DFT results

According to DFT (PBEsol), Nb3Mn2Pd (P4/mmm) has a lowest optical phonon at the zone centre (negative if imaginary) of 74.68 cm⁻¹.

According to DFT (PBEsol), MgBiO3 (R-3) ((10-10) biaxial strain, ε = +1%) has a lowest optical phonon at the zone centre (negative if imaginary) of 96.68 cm⁻¹.